Calculated properties

## CoLa2O5 (P1)
r2SCAN+U results
hole mass 5° off the (010) normal: 2.7 mₑ
hole effective mass at 5 degrees from the crystallographic a direction: 6.8 mₑ

## Ca10VO24P5F2 (Pm)
r2SCAN results
hole effective mass along [010]: 11 mₑ
valence-band hole effective mass at an angle of 9° to the reciprocal axis a*: 30 mₑ

## RhZnF7 (Imma)
r2SCAN results
hole effective mass along [010]: 5.4 mₑ

## VCrAl (I4mm)
r2SCAN results
hole effective mass in the ab plane: 1.7 mₑ
mh* along c: 3.3 mₑ

## MgGeB2O6 (R-3)
r2SCAN results
hole effective mass in the ab plane: 2.1 mₑ
mh* along c: 3.1 mₑ

## W3Sr2O10 (C2/m)
r2SCAN+U results
hole effective mass along [010]: 0.72 mₑ
hole effective mass at 16° from the c axis: 38 mₑ

## ErTbTl2Se4 (P2/m)
r2SCAN+rVV10 results
mh* (⊥ ab plane): 0.16 mₑ
hole effective mass along [010]: 0.45 mₑ
mh* along a: 0.45 mₑ

## TmPm2Tl3Se6 (C2/m)
r2SCAN+rVV10 results
mh* (⊥ ab plane): 0.17 mₑ
mh* along a: 0.42 mₑ
hole effective mass along [010]: 0.42 mₑ

## WFe3Sr4O12 (P4/mmm)
r2SCAN+U results
hole effective mass in the ab plane: 2.3 mₑ
mh* along c: 0.35 mₑ

## C12H16Br2N2Na2O7S2 (C2)
r2SCAN+rVV10 results
hole effective mass along [010]: 15 mₑ

## CuTb3SiS7 (P63)
r2SCAN results
hole effective mass in the ab plane: 1.1 mₑ
mh* along c: 4.4 mₑ

## SrVO5SeF (Pbca)
r2SCAN results
hole effective mass along [010]: 2.5 mₑ
mh* along c: 4.1 mₑ
mh* along a: 5.7 mₑ

## CdCuAgCl4 (Imma)
r2SCAN results
mh* along a: 1.8 mₑ
hole effective mass along [010]: 7.1 mₑ

## copper(II) hexafluorotitanate (CuTiF6) (C2/c)
r2SCAN results
hole effective mass at 3 degrees from the crystallographic a direction: 12 mₑ

## Cs3RbZn2Cl8 (P-3m1)
r2SCAN+rVV10 results
hole effective mass in the ab plane: 6.8 mₑ
mh* along c: 16 mₑ

## UScLiSe4 (Imma)
r2SCAN+rVV10 results
hole effective mass along [010]: 0.88 mₑ
mh* along c: 5.6 mₑ
mh* along a: 11 mₑ

## CuPrBaTe3 (Cmcm)
r2SCAN+rVV10 results
mh* along a: 0.39 mₑ
mh* along c: 0.56 mₑ
hole effective mass along [010]: 0.88 mₑ

## Be2I3Cl (Cm)
r2SCAN+rVV10 results
hole effective mass at 4 degrees from the crystallographic a direction: 2.1 mₑ
hole effective mass along [010]: 2.3 mₑ
hole effective mass at 4° from the normal to the ab plane: 4.1 mₑ

## BaCu2Te2 (I4/mmm)
r2SCAN+rVV10 results
hole effective mass in the ab plane: 1.4 mₑ
mh* along c: 0.19 mₑ

## Tl3OBr (P63/mmc)
r2SCAN+rVV10 results
hole effective mass in the ab plane: 0.34 mₑ
mh* along c: 0.88 mₑ

## PuAgBaS3 (Cmcm)
r2SCAN+rVV10 results
mh* along c: 0.67 mₑ
mh* along a: 1.4 mₑ
hole effective mass along [010]: 4.9 mₑ

## Np2TlK3Se6 (C2/m)
r2SCAN+rVV10 results
mh* along c: 1.2 mₑ
hole effective mass along [010]: 2.0 mₑ

## Nb2Ir2GeSi (Pm)
r2SCAN results
hole effective mass at 4° from [101]: 0.73 mₑ
hole effective mass along [010]: 0.74 mₑ
hole effective mass at 4° from [10−1]: 0.75 mₑ

## V2Cl3F (C2/m)
r2SCAN+U+rVV10 results
hole effective mass along [010]: 3.3 mₑ

## Tl2PbPuBr8 (P2/m)
r2SCAN+rVV10 results
hole effective mass at 14° from [101]: 0.48 mₑ
hole effective mass along [010]: 0.75 mₑ
hole effective mass at 24° from [10−1]: 2.3 mₑ

## GeVO(PO4) (P-1)
r2SCAN+U results
valence-band hole effective mass at an angle of 17° to the reciprocal axis a*: 4.0 mₑ
hole effective mass at 7° from the c axis: 14 mₑ
hole mass 6° off the (010) normal: 45 mₑ

## Mo2WTe6 (P3m1)
r2SCAN+rVV10 results
hole effective mass in the ab plane: 0.60 mₑ
mh* along c: 21 mₑ

## Dy(NO3)3 (P21/c)
r2SCAN+rVV10 results
mh* along c: 8.1 mₑ
hole effective mass along [010]: 12 mₑ
effective hole mass mh along the reciprocal axis a*: 35 mₑ

## C16H15ClN2O6 (P-1)
r2SCAN+rVV10 results
valence-band hole effective mass at an angle of 15° to the reciprocal axis a*: 3.3 mₑ
hole effective mass mh* at 12° from [010]: 8.6 mₑ

## ScNaCs2P2 (Ibam)
r2SCAN+rVV10 results
mh* along c: 0.71 mₑ
mh* along a: 1.2 mₑ
hole effective mass along [010]: 35 mₑ

## NbFr2At6 (I4/mmm)
r2SCAN+rVV10 results
hole effective mass in the ab plane: 1.3 mₑ

## V2O3F (Cmcm)
r2SCAN+U results
mh* along a: 6.0 mₑ
hole effective mass along [010]: 11 mₑ
mh* along c: 17 mₑ